First-principles data

We ran r2SCAN on MgZnO$_{2}$:Sn (Pmc2₁, No. 26) with Sn substituting for 3.12% of the Zn (6.6×10²⁰ cm⁻³) (ordered alloy, neutral dopants in a periodic supercell, undoped r2SCAN lattice parameters) (remark: not checked against measurements) and found that its mean normal strain (ε$_{xx}$ + ε$_{yy}$ + ε$_{zz}$)/3 on freeing the cell is 0.260 %, its ε$_{a}$, dopant-induced strain along a with the cell relaxed is 0.113 %, its lattice strain along b if the cell were freed is 0.229 %, its Δc/c upon cell relaxation is 0.437 %, its lattice strain Δa/a$_{0}$ normalised by the number of dopant atoms per unit volume is 3.93 Å3 and its theoretical energy gap change attributable purely to doping-induced lattice strain is -0.030 eV.